First-principles data

1. H-terminated Si(110) (one H per surface Si atom), etch step (*Si)(*SiH)2Si(OH) + H2O(g) + H2O(g) → (*Si)(*SiH)Si(OH)2 + *SiH2 + H2O(g) (H2O breaking the Si-Si chain bond, with a second H2O as the proton's relay), supercell cross-section 1.25 nm²: r2SCAN+rVV10 (remark: its k-points omit Γ, so the gap may be too wide) lowest unoccupied energy level of the slab relative to vacuum after the reaction step and removal of any gaseous product -3.15 eV
2. hydroxylated (101) face of α-cristobalite (SiO2) bearing 4.9 Q³ silanols per nm², etch step (*O)3Si(CH3) + H2O(g) → (*O)3Si(OH) + CH4(g) (H2O replacing CH3), supercell cross-section 1.63 nm²: HSE06-D3(BJ)//r2SCAN+rVV10 lowest unoccupied energy level of the slab relative to vacuum after the reaction step and removal of any gaseous product -1.44 eV